Computed values

DFT-r2SCAN predicts that TaB (space group I4$_{1}$/amd) has a formation energy from the elements of -0.86 eV/atom. vdW-DF3-opt2 gives Pb$_{2}$TeI$_{2}$ (space group P$\bar{3}$m1) a magnetic moment per atom of 0.00 μB/atom. DFT (LDA) predicts that Ba$_{2}$NpS$_{6}$ (space group I$\bar{4}$m2) has a TDDFT absorption depth at 30.4 nm of 53.1 nm, a TDDFT absorption depth at 58.4 nm of 9.2 nm, a TDDFT reflectance at 30.4 nm of 0.57 %, a TDDFT reflectance at 58.4 nm of 12.5 % and an absorption length ratio L$_{abs}$(30.4 nm)/L$_{abs}$(58.4 nm) of 5.8. r2SCAN+rVV10 gives LiBaBi (space group Pnma) a magnetic moment per atom of 0.00 μB/atom. phonons alone in PBEsol, at 300 K gives Pd$_{2}$Be (space group I4/mmm) an electronic mean free path ℓ at T = 300 K of 27.0 nm. r2SCAN+rVV10 gives LaPSe2S2 (space group Pnnm) a magnetic moment per atom of 0.00 μB/atom. PBEsol, quasi-harmonic to first order gives TbLuW$_{2}$C$_{3}$ (space group Cm) a mean linear thermal expansivity at 300 K calculated with the PBEsol functional of 5.2 ppm/°C, a mean linear CTE (300–1000 K, PBEsol) of 6.1 ppm/°C, a Grüneisen γ (PBEsol, 300 K) of 1.19 and an isochoric thermal pressure coefficient at 300 K calculated with the PBEsol functional of 2.74 MPa/K. r2SCAN+rVV10 predicts that HfZr$_{3}$OCl$_{4}$ (space group R3m) has a formation energy from the elements of -2.00 eV/atom. the Bethe-Salpeter equation (on r2SCAN's bands) predicts that K$_{2}$LiScH$_{6}$ (space group Fm$\bar{3}$m) has a S$_{1}$ exciton binding energy (BSE) of 1.702 eV, an energy of the first bright exciton relative to the lowest singlet exciton of 139 meV, an energy difference ΔE between the first non-dark singlet state and the lowest singlet state of 139 meV, a total oscillator strength of the lowest bright exciton of 3.71 per nm³, a polarization-maximized oscillator strength of the lowest bright excitonic transition of 3.7 per nm³ and a singlet–triplet energy gap ΔE$_{ST}$ of 263.0 meV. DFT-r2SCAN gives Ni$_{3}$Be$_{2}$Zn (space group P4/mmm) a magnetic moment per atom of 0.00 μB/atom. DFT-HSE06 predicts that 3C-GeC has a calculated min. direct gap of 4.54 eV. r2SCAN+rVV10 predicts that LuIn$_{6}$P$_{7}$S$_{28}$ (space group I$\bar{4}$) has a mean atomic volume of 24.2 Å³ per atom. DFT-r2SCAN gives CaIn$_{6}$Sn$_{2}$ (space group Fmmm) a mean atomic volume of 26.6 Å³ per atom. r2SCAN, for the best-conducting or the mean polarisation gives RhSn$_{4}$ (space group P3$_{1}$21) (remark: above a zero of ε1 at 0.31 eV that is too damped to count) a lowest plasmon excitation energy (polarization-averaged or polarized along the best-conducting direction) of 14.29 eV. DFT-r2SCAN predicts that Tl$_{2}$AgCuS$_{2}$ (space group P2$_{1}$/m) (remark: without LO-TO splitting) has a highest Γ-point phonon frequency of 318 1/cm. DFT-r2SCAN gives SrTa$_{2}$N$_{2}$ (space group P$\bar{3}$m1) a formation energy from the elements of -0.86 eV/atom. DFT-r2SCAN predicts that LuPtSn (space group Pnma) has a density ρ of 12.85 g/cm^3, a ΔE vs. competing phases of 39 meV atom⁻¹, a cohesive energy of the solid of 5.48 eV/atom and a total density of states (TDOS) at E$_{F}$ of 0.40 per eV per atom. DFT-HSE06 predicts that YNbN$_{2}$ (space group P6$_{3}$/mmc) has a calculated VBM–CBM gap of 0.34 eV. phonons alone in r2SCAN, at 300 K predicts that Li$_{2}$Au$_{3}$Sn (space group P$\bar{3}$m1) has a mean free path of conduction electrons at 300 K with the r2SCAN meta-GGA of 7.1 nm. DFT-r2SCAN gives sinhalite (MgAlBO$_{4}$) a formation energy from the elements of -3.03 eV/atom. DFT-r2SCAN predicts that BaOs$_{2}$P$_{2}$ (space group I4/mmm) has an electrical resistivity at 300 K of 28.9 μΩ cm. DFT-PBEsol gives La$_{2}$Al$_{2}$Br (space group P6$_{3}$/mmc) a formation energy from the elements of -0.87 eV/atom. DFT-PBE predicts that CsNbOS$_{2}$ (space group P4mm) has a magnetic moment per atom of 0.00 μB/atom. r2SCAN+rVV10 gives NaAlI4 (space group I-4) a largest longitudinal piezoelectric stress constant of 0.18 C/m2. DFT-r2SCAN gives Ba$_{8}$CaTe$_{3}$O$_{18}$ (space group P2$_{1}$/c) a density ρ of 6.28 g/cm^3, a ΔE vs. competing phases of 8 meV atom⁻¹ and a cohesive energy of the solid of 5.08 eV/atom. DFT-r2SCAN predicts that Zn$_{7}$Nb$_{2}$N$_{8}$ (space group F$\bar{4}$3m) has a formation energy from the elements of -0.40 eV/atom. HSE06+D3 predicts that Al2Se3 (space group Cc) has a magnetic moment per atom of 0.00 μB/atom. DFT-r2SCAN gives BaZn$_{13}$ (space group Fm$\bar{3}$c) a mean atomic volume of 16.2 Å³ per atom. r2SCAN+rVV10 gives Rb (space group P6$_{3}$/mmc) a magnetic moment per atom of 0.00 μB/atom. DFT-r2SCAN predicts that LiMnSb (space group P4/nmm) has an electron effective mass of 1.46 m_e. DFT-r2SCAN predicts that RbLiCdO$_{2}$ (space group C2/m) has a high-frequency dielectric constant ε$_{∞}$ (r2SCAN) of 3.53. a relaxation time of 10 fs in r2SCAN with spin-orbit coupling gives YHTe (space group P$\bar{6}$m2) (temperature: 600, doping: 20) a peak thermoelectric power factor (PF) for electrons at 600 K with a constant relaxation time of 10 fs of 83.8 μW/(cm K²) and a p-type PF_max (600 K, τ = 10 fs) of 8.8 μW/(cm K²).